Computed values

fluorite-type calcium difluoride, nickel diffusing interstitially, net charge 0
functional: HSE06 hybrid DFT
remark: this method missed its lab check
3D migration barrier: 0.66 eV

(110)-oriented Cd1 Cu2 Ge1 Se3 Te1 surface in Cm, No. 8, terminated by a half-occupied layer of Cd, with Se beneath, from the bulk band edges
functional: r2SCAN+rVV10
EA: 4.9 eV